Computed values

We ran HSEsol on NiWS4 (nickel tungsten sulfide) (space group P2/c) (remark: doubtful: a missing or small moment may come from starting with too little spin, or none) and found that its density of states within about 0.4 eV of the Fermi energy is 0.391 states/eV per atom.

When Ba3Hg2Cd2As4 (barium mercury cadmium arsenide) (space group P-3m1) is calculated with WC, the density of states within about 0.4 eV of the Fermi energy is 0.324 states/eV per atom.

When MgFe2O3 (magnesium iron oxide) (space group C2/m) is calculated with WC (remark: not the ground state), the density of states within about 0.4 eV of the Fermi energy is 0.574 states/eV per atom and the largest local magnetic moment (spin contribution) is 3.442 μB.

We ran DFT-r2SCAN on Zr2Ta2SiGe (space group Imma) ((001) biaxial strain, ε = +1%) and found that its density of states within about 0.4 eV of the Fermi energy is 0.409 states/eV per atom, its strain-induced change in total energy is 4.168 meV atom⁻¹ and its mean in-plane stress σ∥ (positive = tensile) is 3.525 GPa.

We ran TM on Ca3In6BiSb2 (calcium indium bismuth antimonide) (space group C2/m) and found that its density of states within about 0.4 eV of the Fermi energy is 0.420 states/eV per atom.

We ran optB88-vdW on CaZnGe (calcium zinc germanide) (space group Cmcm) and found that its density of states within about 0.4 eV of the Fermi energy is 0.261 states/eV per atom.

When B2 NiMn is calculated with r²SCAN+rVV10, the density of states within about 0.4 eV of the Fermi energy is 0.496 states/eV per atom, the spin polarization near EF is -38.19 % and the largest local magnetic moment (spin contribution) is 3.837 μB.

We ran DFT-PBEsol on B4Al3Sb4As3 (space group R3m) and found that its density of states within about 0.4 eV of the Fermi energy is 0.126 states/eV per atom.

We ran r²SCAN+rVV10 on V6Mo3MnCr2 intermetallic (space group Cmmm) (under uniaxial strain of +2.4% in the [010] direction) and found that its density of states within about 0.4 eV of the Fermi energy is 0.747 states/eV per atom, its strain-induced change in total energy is 3.152 meV atom⁻¹ and its uniaxial stress (tension positive) is 3.510 GPa.

When Sc6As2PS3 (space group C2/m) is calculated with DFT (LDA), the density of states within about 0.4 eV of the Fermi energy is 0.407 states/eV per atom.

We ran DFT (LDA) on La2CuAgPt4Zn4 (space group P2/m) and found that its density of states within about 0.4 eV of the Fermi energy is 0.445 states/eV per atom.

When Lu6NbO12 (lutetium niobium oxide) (space group R-3) is calculated with DFT-HSE06, the density of states within about 0.4 eV of the Fermi energy is 0.410 states/eV per atom.

We ran r²SCAN+SOC on W3Zn2CdIn6 (space group Fmmm) and found that its density of states within about 0.4 eV of the Fermi energy is 0.177 states/eV per atom.

We ran DFT-HSE06 on Nb2Rh2BiSb (niobium rhodium bismuth antimonide) (space group P-4m2) and found that its density of states within about 0.4 eV of the Fermi energy is 0.509 states/eV per atom, its spin polarization near EF is 79.50 %, its largest local magnetic moment (spin contribution) is 1.356 μB and its NbRhSb–NbRhBi mixing energy (F-43m endmembers as reference) is -15.41 meV atom⁻¹.

We ran DFT (LDA) on Zr4Si3Ge5 (space group Cm) and found that its density of states within about 0.4 eV of the Fermi energy is 0.311 states/eV per atom.

When BaLaAu2Sn2 intermetallic (space group C2/m) is calculated with optB86b-vdW, the density of states within about 0.4 eV of the Fermi energy is 0.431 states/eV per atom.